r2SCAN, corrected for spin-orbit coupling predicts that L12 CoPt3 has a formation energy per atom of -0.12 eV per atom.

optB88-vdW gives Ba3Ho2P4S16 in Pbcn a formation energy per atom of -1.27 eV per atom.

r2SCANh gives chalcopyrite MnGeAs2 a formation energy per atom of -0.24 eV per atom.

r2SCAN meta-GGA gives C40 CrSi2 a formation energy per atom of -0.25 eV per atom. Measurements on it find a formation enthalpy of -77.3 kJ/mol (298 K).

PBE+U predicts that corundum-type V2O3 has a formation energy per atom of -2.48 eV per atom. Experimentally, it has a formation enthalpy of -1210 kJ/mol (298 K).

PET-MAD (a learned potential that was trained on r2SCAN), at its own relaxed structure and not DFT's gives Si-wadeite (K2Si4O9) a formation energy per atom of -2.87 eV per atom. Measurements on K2Si4O9 (phase not stated) find a formation enthalpy of -4315.8 kJ/mol, or -2.982 eV/atom (298 K).

optB88-vdW gives dimorphite (As4S3) a formation energy per atom of -0.12 eV per atom.

HSEsol gives FeB-type ThSi a formation energy per atom of -0.83 eV per atom. Measurements on it find a formation enthalpy of -128 kJ/mol (orthorhombic, 298 K).

PBE0 gives MnSiO3 clinopyroxene a formation energy per atom of -2.56 eV per atom. When MnSiO3 (P-1) is measured, the formation enthalpy is -315.7 kcal/mol, or -2.738 eV/atom (298 K, crystalline).

revPBE+D3 gives FeGe(OH)6 in P1, No. 1 (remark: D3 may have made this false) a formation energy per atom of -1.12 eV per atom.

r2SCAN meta-GGA gives Ag2GeS3 in Cmc21 a formation energy per atom of -0.29 eV per atom. Experiment gives it a formation enthalpy of -198 kJ/mol (298 K, EMF).

LAK predicts that perite (PbBiO2Cl) has a formation energy per atom of -1.51 eV per atom.